DFT results

When NiCp(NO) adsorbed on Al/Ni-terminated NiAl(110) precovered with 10.7 H per nm² (0.94 nm² of surface per periodic cell) is calculated with RPBE//rev-vdW-DF2 (remark: the same calculation in rev-vdW-DF2 missed its lab check on clean surfaces; the layer rearranges into a higher form than its reference, and a lower one may exist), the adsorption energy (negative values indicate binding) is -0.24 eV and the change in E_ads with respect to the pristine surface (positive = less strongly bound) is 0.33 eV. We ran RPBE-D3//r2SCAN+rVV10 on trisilylamine adsorbed on α-cristobalite SiO2(101) with 4.9 Si-CH3 per nm² (0.61 intact molecules per nm²) (remark: not checked against measurements) and found that its E_ads (negative for stable adsorption) is -0.38 eV. When HfCp(NMe2)3 adsorbed on bare β-Mo2N(001) (0.69 intact molecules per nm²) is calculated with rev-vdW-DF2 (remark: the same calculation in r2SCAN+rVV10 missed its lab check; partly dissociated, with a bond stretched by over 18%; the surface is metastable, as it has a lower form), the E_ads (negative for stable adsorption) is -3.37 eV. We ran RPBE-D3//r2SCAN+rVV10 on HBr on a hydroxylated MgO(111) slab, bridging OH density 13.1 nm⁻² (1.09 intact molecules per nm²) (remark: not checked against measurements; at best metastable, as a reacted form is lower in r2SCAN+rVV10) and found that its E_ads (negative for stable adsorption) is -0.24 eV. When CH₃ adsorbed on RuAl(110) exposing both Al and Ru atoms is calculated with r2SCAN+rVV10//rev-vdW-DF2 (remark: the same calculation in rev-vdW-DF2 missed its lab check; the slab's lower magnetic state isn't used), the adsorption energy (negative values indicate binding) is -2.17 eV and the formation energy referenced to gas-phase CH₄ and H₂ is 0.18 eV. When Al(CH3CH(CH2)CH3)3 adsorbed on Al/Sc-terminated Al3Sc(111) precovered with 3.4 N(CH3)2 per nm² (2.03 nm² of surface per periodic cell) is calculated with optB88-vdW//rev-vdW-DF2 (remark: the same calculation in rev-vdW-DF2 missed its lab check on clean surfaces), the adsorption energy (negative values indicate binding) is -0.73 eV. We ran RPBE//rev-vdW-DF2 on Si2Cl6 adsorbed on Si-terminated C54-TiSi2(111) precovered with 3.7 CH3CH(CH3)O per nm² (1.36 nm² cell) (remark: the same calculation in rev-vdW-DF2 missed its lab check on clean surfaces; the surface itself rearranges) and found that its adsorption energy (negative values indicate binding) is 0.27 eV and its change in E_ads with respect to the pristine surface (positive = less strongly bound) is -0.11 eV. When Ti(NMe2)4 adsorbed on bare θ-TaN(0001), ending in Ta (1.12 intact molecules per nm²) is calculated with vdW-DF2 (remark: the same calculation in r2SCAN+rVV10 missed its lab check; the surface is metastable, as it has a lower form; at best metastable, as a reacted form is lower in r2SCAN+rVV10), the E_ads (negative for stable adsorption) is -1.91 eV. When CoCp(CO)2 adsorbed on a free monolayer of MoS2, with one top S in 16 missing (0.72 intact molecules per nm²) is calculated with ωB97M-V//r2SCAN+rVV10 (remark: not checked against measurements; at best metastable, as a reacted form is lower in r2SCAN+rVV10), the E_ads (negative for stable adsorption) is -0.68 eV. When Al(C2H5)3 adsorbed on Al-terminated θ-CuAl2(001) precovered with 2.2 Me-amd per nm² (1.83 nm² cell, Me-amd: N,N'-dimethylacetamidinate) is calculated with optB88-vdW//rev-vdW-DF2 (remark: the same calculation in rev-vdW-DF2 missed its lab check on clean surfaces; the surface itself rearranges; the layer has a lower arrangement that the search missed), the adsorption energy (negative values indicate binding) is -1.53 eV. We ran rev-vdW-DF2 on TiCpCl3 adsorbed on Al-terminated Al3Ti(110) precovered with 7.1 CH3 per nm² (1.4 nm² of surface per periodic cell) (remark: this method missed its lab check on clean surfaces; an adsorbed state may be short-lived; the layer has a lower arrangement that the search missed; the layer is metastable) and found that its adsorption energy (negative values indicate binding) is -0.46 eV. We ran vdW-DF2 on MgCp2 adsorbed on W(110), with half a layer of O in threefold hollows (2×1) (0.88 intact molecules per nm²) (remark: not checked against measurements; partly dissociated, with a bond stretched by over 18%) and found that its E_ads (negative for stable adsorption) is -0.99 eV. We ran RPBE//rev-vdW-DF2 on Co(iPr-dad)2 adsorbed on Co/Si-terminated CoSi(100) precovered with 10.2 H per nm² (1.56 nm² cell, iPr-dad: 1,4-diisopropyl-1,4-diazabutadiene) (remark: the same calculation in rev-vdW-DF2 missed its lab check on clean surfaces) and found that its adsorption energy (negative values indicate binding) is 0.33 eV. When CHF₃* on bixbyite In₂O₃(111) fluorinated with 3.4 bridging F per nm² (0.56 intact molecules per nm²) is calculated with ωB97M-V//r2SCAN+rVV10 (remark: not checked against measurements), the E_ads (negative for stable adsorption) is -0.57 eV. We ran r2SCAN+rVV10//rev-vdW-DF2 on SiHCl3 adsorbed on Si-terminated Mo3Si(110) precovered with 8.9 Si per nm² (1.35 nm² cell) (remark: the same calculation in rev-vdW-DF2 missed its lab check on clean surfaces) and found that its adsorption energy (negative values indicate binding) is -0.48 eV. When N₂H₄ adsorbed on bare bixbyite-structured Y₂O₃(111) (0.52 intact molecules per nm²) is calculated with HSE06-D3//r2SCAN+rVV10, the E_ads (negative for stable adsorption) is -1.49 eV. We ran rev-vdW-DF2 on SiHCl3 adsorbed on Si-terminated CoSi2(111) precovered with 5.4 Co per nm² (1.12 nm² cell) (remark: this method missed its lab check on clean surfaces; it may split as it lands) and found that its adsorption energy (negative values indicate binding) is -0.99 eV. We ran RPBE//rev-vdW-DF2 on adsorbed RuOF₄ on Ru(0001) with preadsorbed H at 11.8 atoms/nm² (1.02 nm² of surface per periodic cell) (remark: the same calculation in rev-vdW-DF2 missed its lab check on clean surfaces) and found that its adsorption energy (negative values indicate binding) is -1.27 eV and its change in E_ads with respect to the pristine surface (positive = less strongly bound) is 1.71 eV. When H₂ on the bare aluminum (111) surface (0.91 intact molecules per nm²) is calculated with rev-vdW-DF2 (remark: the same calculation in r2SCAN+rVV10 missed its lab check), the E_ads (negative for stable adsorption) is -0.04 eV. When adsorbed CF₂ on bare amorphous Al₂O₃ (0.90 intact molecules per nm²) is calculated with r2SCAN+rVV10 (remark: not checked against measurements; one small patch, and a learned potential made the glass; at best metastable, as a reacted form is lower in r2SCAN+rVV10), the E_ads (negative for stable adsorption) is -1.70 eV. We ran rev-vdW-DF2 on RuCl₂(CO)₃ on Ru/Si-terminated RuSi(110) (CsCl type) with 4.1 I/nm² precoverage (0.97 nm² of surface per periodic cell) (remark: this method missed its lab check on clean surfaces) and found that its adsorption energy (negative values indicate binding) is -1.77 eV. We ran rev-vdW-DF2//r2SCAN+rVV10 on SiH2(NHtBu)2 adsorbed on Si0.5Ge0.5(100), with OH on each dimer's Si and H on its Ge, on alternate sides of the row (0.41 intact molecules per nm²) (remark: not checked against measurements; one random arrangement of the alloy) and found that its E_ads (negative for stable adsorption) is -0.99 eV. When (CH3)3CNH2 adsorbed on Mo(110) precovered with 2.7 CH2CHCH2 per nm² (1.12 nm² cell) is calculated with rev-vdW-DF2 (remark: this method missed its lab check on clean surfaces), the adsorption energy (negative values indicate binding) is -0.89 eV and the change in E_ads with respect to the pristine surface (positive = less strongly bound) is 0.45 eV. We ran rev-vdW-DF2//r2SCAN+rVV10 on Ti(NMe2)4 adsorbed on bare Cu2O(111) (0.81 intact molecules per nm²) (remark: not checked against measurements; partly dissociated, with a bond stretched by over 18%) and found that its E_ads (negative for stable adsorption) is -2.82 eV.